Calculations on CsNaHfO₃ (space group Cmcm, No. 63) (absolute temperature 600 K) with DFT (r2SCAN) yield an a-axis lattice thermal conductivity of 1.8 W m-1 K-1, a LTC along the b-axis of 1.2 W m-1 K-1 and a lattice thermal conductivity along the c axis of 3.1 W m-1 K-1.